Computed values

- RhCu3 (space group P6_3/mmc): PBEsol mean density of states in a window of roughly ±0.2 eV centred on EF 0.841 states/eV per atom
- Co4La2GeSb3 (space group P-4m2): r2SCAN mean density of states in a window of roughly ±0.2 eV centred on EF 0.684 states/eV per atom, spin polarization near EF -14.52 %, maximum atom-resolved spin moment 1.178 Bohr magnetons
- Pd3In2Sn3 (space group R-3m): MS-PBEl mean density of states in a window of roughly ±0.2 eV centred on EF 0.353 states/eV per atom
- RhFeMnGe (space group F-43m): HISS (remark: doubtful: the run may have ended in a false, metastable or unconverged electronic or spin state) mean density of states in a window of roughly ±0.2 eV centred on EF 0.426 states/eV per atom, spin polarization near EF -39.51 %, maximum atom-resolved spin moment 3.957 Bohr magnetons
- Al2Ru (space group Fm-3m): PBEsol mean density of states in a window of roughly ±0.2 eV centred on EF 0.412 states/eV per atom, average electron speed at the Fermi level 7.607 10⁵ m/s, shear modulus (VRH average) 42.23 GPa, isotropic Young's modulus in the Voigt–Reuss–Hill (VRH) scheme 114.7 GPa, c11 191.9 GPa, c12 106.2 GPa
- MnFe5GeGa (space group Amm2): LDA mean density of states in a window of roughly ±0.2 eV centred on EF 1.072 states/eV per atom, spin polarization near EF -1.23 %, maximum atom-resolved spin moment 1.894 Bohr magnetons
- Sr2Pd3ZnGe4 (space group P-4m2), +1% uniaxial strain along [001], other dimensions held: PBEsol mean density of states in a window of roughly ±0.2 eV centred on EF 0.458 states/eV per atom, total energy per atom referenced to zero strain 0.801 meV atom⁻¹, applied uniaxial stress (σ > 0 for tension) 1.245 GPa
- In2Sb2Se3Te3 (space group P2/m), on the lattice of Bi2Sb2Se3Te3: optB88-vdW mean density of states in a window of roughly ±0.2 eV centred on EF 0.338 states/eV per atom
- Sn2CoAg5 (space group R3m): r2SCAN mean density of states in a window of roughly ±0.2 eV centred on EF 0.304 states/eV per atom, spin polarization near EF -26.33 %, maximum atom-resolved spin moment 1.807 Bohr magnetons
- Pd4Ag5 (space group C2/m), -1.5% biaxial strain in the (001) plane: LDA mean density of states in a window of roughly ±0.2 eV centred on EF 0.338 states/eV per atom
- MoLa2MgO6 (space group R-3): AM05+SOC mean density of states in a window of roughly ±0.2 eV centred on EF 0.449 states/eV per atom, maximum atom-resolved spin moment 1.458 Bohr magnetons, max. abs. orbital moment on a single atom 0.128 Bohr magnetons
- ZnAg2IrSc4 (space group R-3m), at 12 GPa: r2SCAN mean density of states in a window of roughly ±0.2 eV centred on EF 0.612 states/eV per atom